First-principles data

formula	symmetry	theory	remark	result	measured
Al2SeS2	Cc	r2SCAN+rVV10	-	electron DOS mass 1.87 m₀; electron effective mass in the lightest direction 0.31 m₀; electron effective mass in the heaviest direction 1.67 m₀; splitting between the lowest and next conduction bands at the conduction band minimum 0.66 eV; m*_DOS,h 2.90 m₀; smallest principal effective mass of holes 0.57 m₀	-
Tl2TeCl6	R-3	G0W0 with the Bethe-Salpeter equation (from r2SCAN)	estimated for the indirect exciton, with the direct one at 3.80 eV	computed G0W0+BSE optical gap 3.60 eV	-
chalcopyrite ZnSiAs2	-	HSE06	-	formation energy per atom -0.27 eV/atom	formation enthalpy -92.9 kJ/mol, or -0.241 eV/atom
Zr3NbC2N2	R-3m	r2SCAN	-	spectral width of the transparent region above the lowest plasmon frequency 0.00 eV; width of the photon-energy interval showing hyperbolic behaviour 0.00 eV; C* 41; L* value 70; a* (+ red, − green) 24; b* component in CIE L*a*b* color space 34	-
K2NbO3F	I4mm	r2SCAN+rVV10	-	net spin moment 0.00 μB/atom	-
CaPb2Cl6	Immm	r2SCAN, of the electrons alone	-	birefringence Δn 0.003; refraction index 1.971	-
LiCuSb	R-3m	r2SCAN	-	V/N 18.2 Å3/atom	-
SrAc2O4	I-42d	r2SCAN	-	ε∞ 4.31; min ω_opt(Γ) 57 1/cm; ω_max(Γ) with LO–TO splitting 490 1/cm; mean polar phonon frequency 150 1/cm	-
HfRuSn	P-62m	r2SCAN	-	formation energy per atom -0.56 eV/atom	-
K2AgFeF6	Fm-3m	r2SCAN+U	-	ρ 3.75 g/cm^3; signed distance to the hull of all other phases (positive above) 17 meV/atom	-
cubic K2PdBr6	-	r2SCAN+rVV10	-	hole effective mass in the heaviest direction 1.31 m₀; splitting between the top two valence bands at the VBM 0.00 eV; maximum electron or hole effective mass over all directions 1.31 m₀; greater of the density-of-states masses mde and mdh 5.38 m₀	-
ScZnGeP	P4/nmm	PBEsol	-	V/N 16.0 Å3/atom	-